formula & symmetry & theory & resistivity times mean free path along worst axis [×10⁻¹⁶ Ω m²] & spin polarisation of current [%] \\
\hline
Sc3TiCo8 & R3m & r2SCAN & 14.9 & 32 \\
Tl$_2$Cr$_3$Te$_6$ & C2/m & r²SCAN+rVV10 & 70.9 & 35 \\